First-principles data

Compound  Space group  Case  Theory  Remark  net magnetic moment μ [μ_B/atom]
orthorhombic CoRhPt4  No. 67  2 + 2 superlattice  r²SCAN  -  0.7
tetragonal Cu2AlFeS4  No. 82  -  r2SCAN+SOC  -  0.6
NaFeF3  Cmcm  -  HSE  -  0.8
tetragonal LaTiGe  No. 129  -  GGA-PBEsol  doubtful  0.0
paramontroseite vanadium(IV) oxide  -  -  r²SCAN  -  0.3
CeSeBr  P4/nmm  -  PBEsol+U  -  0.3
tetragonal U2AsPS2  No. 129  1 + 1 superlattice  OFR2  -  0.7
Co4NiAg  Amm2  -  rMS-RPBEl  -  1.3